[ωB97M-V/SMD//B3LYP-D4] aqueous cleavage of the Si-O bond of SiF3-OB(OH)3⁻ (a cluster model of borosilicate glass) by water (helped by H3PO4), 3 further explicit waters, etchant at 1 mol/L, associative path (remark: this method missed its lab check): overall free-energy barrier ΔG‡ (25 °C, largest climb from the reactants or any earlier minimum) = 26.7 kJ mol⁻¹, per-bond log10 TST rate (rate in s⁻¹) for 1 M etchant at T = 25 °C = 8.1
[LC-ωPBE-D3(BJ)/SMD//B3LYP-D4] Ge–Ge bond scission in Ge(GeH3)(OH)2-GeH3 (Ge cluster model) by aqueous HF2⁻ in the presence of NH4⁺, 3 further explicit waters, etchant at 1 mol/L, its parts already together, direct path with no adduct (remark: this method missed its lab check; ωB97M-V's barriers for Ge and SiGe are far above those from measured etch rates): overall free-energy barrier ΔG‡ (25 °C, largest climb from the reactants or any earlier minimum) = 144.9 kJ mol⁻¹, per-bond log10 TST rate (rate in s⁻¹) for 1 M preassociated etchant at T = 25 °C = -12.6
[ωB97M-V/C-PCM//B3LYP-D4] Si–Sn bond cleavage in SiH2(OH)-SnH3 (a cluster model of SiGeSn) by OH⁻ in aqueous solution, 3 further explicit waters, etchant at 1 mol/L, an alternative to the lowest path found, direct path with no adduct (remark: this method missed its lab check): overall free-energy barrier ΔG‡ (25 °C, largest climb from the reactants or any earlier minimum) = 51.8 kJ mol⁻¹
[PBE0-D3(BJ)/SMD//B3LYP-D4] Si–O scission (cluster: Si(OSiH3)2(CH3)-OSiH3, model for: low-k SiCOH, etchant: aq. H3PO4 with H3O⁺), 3 further explicit waters, etchant at 1 mol/L, its parts already together, direct path with no adduct (remark: this method missed its lab check): overall free-energy barrier ΔG‡ (25 °C, largest climb from the reactants or any earlier minimum) = 71.5 kJ mol⁻¹, per-bond log10 TST rate (rate in s⁻¹) for 1 M preassociated etchant at T = 25 °C = 0.3
[ωB97M-V/C-PCM//B3LYP-D4] the aqueous cleavage of the Si-Ge bond of SiH(SiH3)2-GeH3 (a cluster model of SiGe) by water, 3 further explicit waters, in pure water, direct path with no adduct (remark: this method missed its lab check; ωB97M-V's barriers for Ge and SiGe are far above those from measured etch rates): overall free-energy barrier ΔG‡ (25 °C, largest climb from the reactants or any earlier minimum) = 142.4 kJ mol⁻¹, log10 of the Eyring rate constant per bond (s⁻¹) in pure water at 25 °C = -12.1
[r2SCAN-D4/SMD//B3LYP-D4] scission of the Si-N bond of Si(NH2)F2-NHSiH3 (a Si3N4 model cluster) by HF2⁻ in aqueous solution, 3 further explicit waters, etchant at 1 mol/L, associative path (remark: this method missed its lab check; ωB97M-V's Si-N barriers are far below those from measured etch rates): overall free-energy barrier ΔG‡ (25 °C, largest climb from the reactants or any earlier minimum) = 27.0 kJ mol⁻¹, per-bond log10 TST rate (rate in s⁻¹) for 1 M etchant at T = 25 °C = 8.1
[LC-ωPBE-D3(BJ)/SMD//B3LYP-D4] aqueous reaction of the HF2⁻ ion with B(OH)F-OSi(OH)3 (a model cluster for borosilicate glass) that breaks the B–O bond, 3 further explicit waters, etchant at 1 mol/L, associative path (remark: this method missed its lab check): overall free-energy barrier ΔG‡ (25 °C, largest climb from the reactants or any earlier minimum) = 64.2 kJ mol⁻¹, per-bond log10 TST rate (rate in s⁻¹) for 1 M etchant at T = 25 °C = 1.6
[ωB97M-V/SMD//B3LYP-D4] Ge–Si bond cleavage in Ge(GeH3)2(OH)-SiH3 (a cluster model of SiGe) by HF2⁻ in aqueous solution, 3 further explicit waters, etchant at 1 mol/L, direct path with no adduct (remark: this method missed its lab check; ωB97M-V's barriers for Ge and SiGe are far above those from measured etch rates): overall free-energy barrier ΔG‡ (25 °C, largest climb from the reactants or any earlier minimum) = 145.3 kJ mol⁻¹, per-bond log10 TST rate (rate in s⁻¹) for 1 M etchant at T = 25 °C = -12.7, log10 of the bimolecular Eyring rate constant per bond (L mol⁻¹ s⁻¹, 25 °C, dilute limit) = -12.7